CoPd (P4/mmm) by SCAN (remark: doubtful: it includes the strain energy of another functional's geometry) -> energy of formation 0.01 eV per atom
BaO6PbSrTi (No. 25) by PBE -> energy of formation -2.36 eV per atom